LAK predicts that ReOs [Pmma] (remark: doubtful: it includes the strain energy of another functional's geometry) has a mixing energy relative to Re and Os in the P63/mmc structure of -111.6 meV/atom.